SrSnPb2 in P4/mmm, at a pressure of 1 GPa
functional: DFT (PBEsol)
remark: doubtful
D(E) averaged from about 0.2 eV below to about 0.2 eV above EF: 0.337 states/eV per atom
average band velocity magnitude at EF: 4.913 10⁵ m/s